r2SCAN meta-GGA gives B3 Mo3 Pt1 (space group #63) a real dielectric function ε_1(633 nm) of 2.0 and an absorptive part ε_2 of the complex permittivity for 633 nm light of 32.
r2SCAN meta-GGA predicts that Au1 Pd8 Y3 (space group #160) has a real dielectric function ε_1(633 nm) of 2.5 and an absorptive part ε_2 of the complex permittivity for 633 nm light of 20.
r²SCAN+rVV10 gives Bi1 Se4 Sr2 (space group #55) a real dielectric function ε_1(633 nm) of 5.6 and an absorptive part ε_2 of the complex permittivity for 633 nm light of 1.4.
r2SCAN meta-GGA predicts that CaNiRhGe2 (space group I-4m2) has a real dielectric function ε_1(633 nm) of -2.1 and an absorptive part ε_2 of the complex permittivity for 633 nm light of 11.
r2SCAN meta-GGA predicts that Cu1 Ga3 Sc2 (space group #69) has a real dielectric function ε_1(633 nm) of 0.52 and an absorptive part ε_2 of the complex permittivity for 633 nm light of 16.
r²SCAN+rVV10 gives Nb2 Pd1 S2 Se4 (space group #12) a real dielectric function ε_1(633 nm) of 12 and an absorptive part ε_2 of the complex permittivity for 633 nm light of 8.6.
r2SCAN meta-GGA predicts that Cu1 Ga1 Hf1 Sc1 (space group #216) has a real dielectric function ε_1(633 nm) of 0.19 and an absorptive part ε_2 of the complex permittivity for 633 nm light of 19.
r2SCAN meta-GGA predicts that Au3 Pd2 Sc3 (space group #189) has a real dielectric function ε_1(633 nm) of -1.7 and an absorptive part ε_2 of the complex permittivity for 633 nm light of 14.
r²SCAN+rVV10 gives Au2 Eu1 Sb2 Sr1 (space group #164) a real dielectric function ε_1(633 nm) of 18 and an absorptive part ε_2 of the complex permittivity for 633 nm light of 22.
r2SCAN meta-GGA predicts that Ca1 La2 Pt1 (space group #160) has a real dielectric function ε_1(633 nm) of -6.2 and an absorptive part ε_2 of the complex permittivity for 633 nm light of 11.
r²SCAN+rVV10 predicts that Ag1 Ga2 Te4 (space group #111) has a real dielectric function ε_1(633 nm) of 6.7 and an absorptive part ε_2 of the complex permittivity for 633 nm light of 2.9.
r²SCAN+rVV10 predicts that Au4 Sb2 Te3 (space group #12) has a real dielectric function ε_1(633 nm) of -27 and an absorptive part ε_2 of the complex permittivity for 633 nm light of 22.